* HfO2 (polar orthorhombic, No. 29) doped with Mg and Nb on 3.12% and 6.25% of the cation sites respectively, fully relaxed, one Hf29Nb2MgO64 SQS, uniform shift-across (SA) switching path through Pbcm, O passing through the cation planes: r2SCAN+rVV10 volume per cation site (TS) 32.13 Å3, computed band gap E_g (at the transition state) 3.66 eV
* layered La-doped Pca2₁ HfO2, La on 12.5% of cation sites filling adjacent cation planes ⊥ b in turn, with compensating vacancies on 3.12% of O sites, stress: 0, cell: Hf28La4O62, polarization reversal path: lowest found without constraints, formula units switched: 32: r2SCAN+rVV10 volume per cation site (TS) 34.64 Å3, computed band gap E_g (at the transition state) 4.01 eV
* B3-type ZnO with cation-site occupancies of 25% Li and 25% In, 0 GPa, Zn24Li12In12O48 quasirandom supercell, single configuration: r2SCAN+rVV10 cell volume normalised by the number of cation sites 24.40 Å3
* HfO2 (polar orthorhombic, No. 29) doped with Y and W on 12.5% and 6.25% of the cation sites respectively, 0 GPa, Hf26Y4W2O64 quasirandom supercell, single configuration: r2SCAN+rVV10 cell volume normalised by the number of cation sites 33.78 Å3, average polar anion displacement relative to the fluorite structure 0.271 Å